CaY2MgO (P4/mmm, tetragonal)
functional: r²SCAN
ε″ (interband, 3 eV): 7.1
ε″ (interband, 5 eV): 2.8

Co3Pd (P63/mmc, hexagonal)
functional: r²SCAN
ε″ (interband, 0.5 eV): 52
ε″ (interband, 0.75 eV): 35
ε″ (interband, 1 eV): 32
ε″ (interband, 1.25 eV): 42
ε″ (interband, 1.5 eV): 37
ε″ (interband, 2 eV): 34